Calculated properties

| formula | space group | system | method | result |
|---|---|---|---|---|
| Ni4Cd3Si3 | Pm, no. 6 | (100) biaxial strain, ε_∥ = +2.4%, ε_⊥ = 0 | PBEsol | mean distance to the nearest neighbour 2.423 Å; shortest distance from Cd to its first shell of neighbours 2.621 Å; longest distance from Cd to its first shell of neighbours 3.180 Å |
| Bi2Te3 | - | nanosheet, isotropic in-plane strain of -0.5% | PBEsol | mean distance to the nearest neighbour 3.076 Å; height between the outermost atoms 7.546 Å; shortest distance from Te to its first shell of neighbours 3.039 Å; longest distance from Te to its first shell of neighbours 3.225 Å |
| Nb2O5 | Pmm2 | +4.5% biaxial strain in the (001) plane, other dimensions held | PBE | mean distance to the nearest neighbour 1.978 Å; shortest distance from O to its first shell of neighbours 1.910 Å; longest distance from O to its first shell of neighbours 2.190 Å |
| GeSi5N8 | Pm, no. 6 | shear strain of +2.25% between the [001] and [010] directions | PBE | mean distance to the nearest neighbour 1.749 Å; shortest distance from Si to its first shell of neighbours 1.724 Å; longest distance from Si to its first shell of neighbours 1.770 Å |
| TiTaC2 | P4/mmm, no. 123 | lattice parameters set to ZrTaC2 values | PBEsol | mean distance to the nearest neighbour 2.269 Å; mean distance from the Ti site to its 6 nearest neighbours 2.273 Å |
| HgCdSeTe | Amm2, no. 38 | lattice parameters set to HgZnSeTe values | PBEsol | mean distance to the nearest neighbour 2.772 Å; mean distance from the Cd site to its first shell of neighbours 2.729 Å |
| TaVN2 | P3m1, no. 156 | (0001) biaxial strain, ε_∥ = -3%, ε_⊥ = 0 | PBE | mean distance to the nearest neighbour 1.878 Å; shortest distance from Ta to its first shell of neighbours 1.986 Å; longest distance from Ta to its first shell of neighbours 2.098 Å |
| Ba2Ge | Pnma | +2% uniaxial strain along [100], other dimensions held | PBE | mean distance to the nearest neighbour 3.377 Å; shortest distance from Ba to its first shell of neighbours 3.361 Å; longest distance from Ba to its first shell of neighbours 3.694 Å |
| Ag2CoSn | P4/nmm | +2.4% shear strain between [001] and [110] | PBEsol | mean distance to the nearest neighbour 2.673 Å; shortest distance from Co to its first shell of neighbours 2.564 Å; longest distance from Co to its first shell of neighbours 2.889 Å |
| NaInO2 | C2/m, no. 12 | lattice parameters set to NaFeO2 values | PBE | mean distance to the nearest neighbour 2.176 Å; mean distance from the In site to its 6 nearest neighbours 2.154 Å |
| Cd3SnS2Se2 | P3m1, no. 156 | lattice parameters set to Cd3ZnS2Se2 values | PBE | mean distance to the nearest neighbour 2.542 Å; mean distance from the Sn site to its 4 nearest neighbours 2.806 Å |
| InGaP2 | P-4m2, no. 115 | lattice parameters set to InGaAs2 values | PBE | mean distance to the nearest neighbour 2.555 Å; mean distance from the P site to its 4 nearest neighbours 2.588 Å |